First-principles data

formula  space group  functional  nearest-neighbour Cu–Cu distance [Å]  shortest Ir–Cu bond length [Å]  shortest Ca–Ir bond length [Å]
rhombohedral Ca2Cu3Ir  R-3m  r2SCAN  2.56  2.66  3.01